Calculated properties

When gaseous SiCl3Br (name: bromotrichlorosilane) is calculated with B2GP-PLYP-D3(BJ)//ωB97X-D3(BJ) (remark: not checked against measurements), the electron affinity (adiabatic) is 0.85 eV and the vertical detachment energy (VDE) of the anion is 2.81 eV.
We ran B2GP-PLYP-D3(BJ)//ωB97X-D3(BJ) on gaseous N2F4 (name: tetrafluorohydrazine) (remark: not checked against measurements) and found that its adiabatic electron affinity (anion is a weakly bound complex of fragments) is 2.16 eV and its vertical detachment energy (VDE) of the anion as a loosely bound fragment complex is 5.26 eV.
We ran B2GP-PLYP-D3(BJ)//ωB97X-D3(BJ) on gaseous InF3(CO) (name: carbonyltrifluoroindium) (remark: not checked against measurements; the ion is at best metastable) and found that its electron affinity (adiabatic) is 1.95 eV and its vertical detachment energy (VDE) of the anion is 3.10 eV.
When gaseous NbF2Cl (name: chlorodifluoroniobium) is calculated with r2SCAN-D4//ωB97X-D3(BJ) (remark: not checked against measurements; a ground state's spin is unsure), the electron affinity (adiabatic) is 1.27 eV and the vertical detachment energy (VDE) of the anion is 1.81 eV.
When gaseous Mo(CO)2 (name: dicarbonylmolybdenum) is calculated with ωB97M-V//ωB97X-D3(BJ) (remark: not checked against measurements; unsure, as CCSD(T) disagrees; a ground state's spin is unsure), the electron affinity (adiabatic) is 1.09 eV.
We ran PBE0-D3(BJ)//ωB97X-D3(BJ) on gaseous Zn(NHtBu)2 (name: bis(tert-butylamido)zinc) (remark: not checked against measurements; the ion is at best metastable) and found that its electron affinity (adiabatic) is -0.11 eV and its vertical detachment energy (VDE) of the anion is 0.88 eV.
We ran ωB97M-V//ωB97X-D3(BJ) on gaseous ZrF4(PMe3) (name: tetrafluoro(trimethylphosphine)zirconium) (remark: not checked against measurements; the ion is at best metastable; a dipole-bound anion wouldn't show in this basis) and found that its electron affinity (adiabatic) is -0.01 eV.
We ran ωB97M-V//ωB97X-D3(BJ) on gaseous CF3CF2CH2 (remark: not checked against measurements) and found that its EA (adiabatic, highly elongated anion geometry) is 1.74 eV.
We ran CCSD(T)//ωB97X-D3(BJ) on gaseous Si(nPr)F3 (name: trifluoro(propyl)silane) (remark: the ion is at best metastable; a dipole-bound anion wouldn't show in this basis) and found that its electron affinity (adiabatic) is -1.00 eV.
When gaseous Rh(CO)(NCMe) (name: (acetonitrile)(carbonyl)rhodium) is calculated with ωB97M-V//ωB97X-D3(BJ) (remark: not checked against measurements), the electron affinity (adiabatic) is 0.36 eV.
We ran r2SCAN-D4//ωB97X-D3(BJ) on gaseous Mo(Me-amd)2 (name: bis(N,N'-dimethylacetamidinato)molybdenum) (remark: not checked against measurements; the ion is at best metastable) and found that its adiabatic electron affinity (rearranged anion) is -0.41 eV and its vertical detachment energy of the rearranged negative ion is 1.17 eV.
We ran B2GP-PLYP-D3(BJ)//ωB97X-D3(BJ) on gaseous CF3OH (name: trifluoromethanol) (remark: not checked against measurements) and found that its adiabatic electron affinity (anion is a weakly bound complex of fragments) is 0.77 eV and its vertical detachment energy (VDE) of the anion as a loosely bound fragment complex is 3.03 eV.